Calculated properties

Formula	Symmetry	Theory	Smallest first-neighbour distance of zirconium [Å]	Longest Zr bond length in the first coordination shell [Å]
ordered Zr0.25Ti0.75Si	Pm, #6	GGA-PBE	2.638	2.873